DFT (r2SCAN) predicts that tetragonal Ca-Ti-Ir compound CaTi<sub>2</sub>Ir<sub>3</sub> (No. 123) has an interband imaginary permittivity ε″ at 0.5 eV of 43, an interband imaginary permittivity ε″ at 0.75 eV of 32, an interband imaginary permittivity ε″ at 1 eV of 26, an interband imaginary permittivity ε″ at 1.25 eV of 25, an interband imaginary permittivity ε″ at 1.5 eV of 26 and an interband imaginary permittivity ε″ at 2 eV of 25.
DFT (r2SCAN) gives hexagonal Mg-Ga compound Mg<sub>2</sub>Ga (No. 190) an interband imaginary permittivity ε″ at 0.5 eV of 82, an interband imaginary permittivity ε″ at 0.75 eV of 84, an interband imaginary permittivity ε″ at 1 eV of 51, an interband imaginary permittivity ε″ at 1.25 eV of 44, an interband imaginary permittivity ε″ at 1.5 eV of 55 and an interband imaginary permittivity ε″ at 2 eV of 43.
DFT (r2SCAN) gives monoclinic Mg-Ga compound Mg<sub>5</sub>Ga<sub>4</sub> (No. 12) an interband imaginary permittivity ε″ at 0.5 eV of 97, an interband imaginary permittivity ε″ at 0.75 eV of 49, an interband imaginary permittivity ε″ at 1 eV of 30, an interband imaginary permittivity ε″ at 1.25 eV of 27, an interband imaginary permittivity ε″ at 1.5 eV of 27 and an interband imaginary permittivity ε″ at 2 eV of 28.
DFT (r2SCAN) predicts that tetragonal copper gallium germanide (Cu<sub>12</sub>GaGe<sub>3</sub>) (No. 123) has an interband imaginary permittivity ε″ at 0.5 eV of 62, an interband imaginary permittivity ε″ at 0.75 eV of 33, an interband imaginary permittivity ε″ at 1 eV of 33, an interband imaginary permittivity ε″ at 1.25 eV of 25, an interband imaginary permittivity ε″ at 1.5 eV of 17 and an interband imaginary permittivity ε″ at 2 eV of 5.3.
DFT (r2SCAN) predicts that hexagonal AuTi<sub>4</sub>SbN<sub>2</sub> (No. 187) has an interband imaginary permittivity ε″ at 0.5 eV of 74, an interband imaginary permittivity ε″ at 0.75 eV of 57, an interband imaginary permittivity ε″ at 1 eV of 49, an interband imaginary permittivity ε″ at 1.25 eV of 28, an interband imaginary permittivity ε″ at 1.5 eV of 28 and an interband imaginary permittivity ε″ at 2 eV of 25.
r2SCAN+rVV10 predicts that La4SnAs2Se (P2/m) has an interband imaginary permittivity ε″ at 3 eV of 8.1 and an interband imaginary permittivity ε″ at 5 eV of 8.2.
DFT (r2SCAN) gives hexagonal niobium zinc tin carbide (Nb<sub>4</sub>ZnSnC<sub>2</sub>) (No. 187) an interband imaginary permittivity ε″ at 3 eV of 16 and an interband imaginary permittivity ε″ at 5 eV of 11.
DFT (r2SCAN) gives ScPd5Ga2 (I4/mmm) an interband imaginary permittivity ε″ at 0.5 eV of 27, an interband imaginary permittivity ε″ at 0.75 eV of 42, an interband imaginary permittivity ε″ at 1 eV of 30, an interband imaginary permittivity ε″ at 1.25 eV of 31, an interband imaginary permittivity ε″ at 1.5 eV of 21 and an interband imaginary permittivity ε″ at 2 eV of 22.
DFT (r2SCAN) gives CeB4 (P4/mbm) an interband imaginary permittivity ε″ at 3 eV of 9.5 and an interband imaginary permittivity ε″ at 5 eV of 8.5.
DFT (r2SCAN) gives cubic Ca-La-Ag compound CaLaAg<sub>2</sub> (No. 225) an interband imaginary permittivity ε″ at 0.5 eV of 58, an interband imaginary permittivity ε″ at 0.75 eV of 44, an interband imaginary permittivity ε″ at 1 eV of 19, an interband imaginary permittivity ε″ at 1.25 eV of 11, an interband imaginary permittivity ε″ at 1.5 eV of 8.1 and an interband imaginary permittivity ε″ at 2 eV of 7.7.
DFT (r2SCAN) gives cubic barium copper germanide (BaCuGe) (No. 198) an interband imaginary permittivity ε″ at 0.5 eV of 85, an interband imaginary permittivity ε″ at 0.75 eV of 20, an interband imaginary permittivity ε″ at 1 eV of 4.3, an interband imaginary permittivity ε″ at 1.25 eV of 9.9, an interband imaginary permittivity ε″ at 1.5 eV of 19 and an interband imaginary permittivity ε″ at 2 eV of 16.
DFT (r2SCAN) gives hexagonal scandium copper silicide (ScCuSi) (No. 186) an interband imaginary permittivity ε″ at 3 eV of 12 and an interband imaginary permittivity ε″ at 5 eV of 10.
r2SCAN+rVV10 gives trigonal chromium selenide (CrSe<sub>2</sub>) (No. 164) an interband imaginary permittivity ε″ at 3 eV of 10 and an interband imaginary permittivity ε″ at 5 eV of 7.8.
DFT (r2SCAN) predicts that L12 SnNi<sub>3</sub> has an interband imaginary permittivity ε″ at 0.5 eV of 41, an interband imaginary permittivity ε″ at 0.75 eV of 87, an interband imaginary permittivity ε″ at 1 eV of 93, an interband imaginary permittivity ε″ at 1.25 eV of 65, an interband imaginary permittivity ε″ at 1.5 eV of 41 and an interband imaginary permittivity ε″ at 2 eV of 18.
DFT (r2SCAN) predicts that tetragonal strontium lanthanum aluminum oxide (Sr<sub>2</sub>LaAl<sub>2</sub>O<sub>7</sub>) (No. 139) has an interband imaginary permittivity ε″ at 0.5 eV of 14, an interband imaginary permittivity ε″ at 0.75 eV of 6.0, an interband imaginary permittivity ε″ at 1 eV of 2.0, an interband imaginary permittivity ε″ at 1.25 eV of 1.3, an interband imaginary permittivity ε″ at 1.5 eV of 0.67 and an interband imaginary permittivity ε″ at 2 eV of 0.60.
DFT (r2SCAN) gives rhombohedral ytterbium zirconium sulfide (YbZr<sub>4</sub>S<sub>8</sub>) (No. 166) an interband imaginary permittivity ε″ at 0.5 eV of 10, an interband imaginary permittivity ε″ at 0.75 eV of 11, an interband imaginary permittivity ε″ at 1 eV of 6.2, an interband imaginary permittivity ε″ at 1.25 eV of 2.5, an interband imaginary permittivity ε″ at 1.5 eV of 1.1 and an interband imaginary permittivity ε″ at 2 eV of 0.67.